Simulation summary

A nanosheet of TaWO4 (Cm) (2 layers) was studied in HSE06+D3(BJ), where its density of states within about 0.2 eV of the Fermi level equals 0.138 states/eV per atom.
Within r²SCAN+rVV10, a V_O^0 center (next to 1 Ni and 2 Ti) in NiTi2O5 (Cmcm) (48-atom cell, from the pure elements) (remark: doubtful: the cell isn't fully relaxed) is found to have a formation energy of 5.31 eV.